DFT results

Task: estimate the hybrid DFT (HSE06) result for a S-vacancy complex in silicon-I (charge -1, spin 1/2, about Cs symmetry, nucleus: Si with 4 Si at 2.36 to 2.40 Å, 4.14 Å from the atom with the most spin, mean of 2 alike) (remark: sensitive to the k-mesh).
Answer: Voronoi spin population of the atom 0.035 electrons, s-orbital spin population in the atom's PAW sphere 0.004 electrons, net p-electron spin within the atom's projector augmented-wave sphere 0.011 electrons and integrated d spin density inside the atomic PAW sphere 0.001 electrons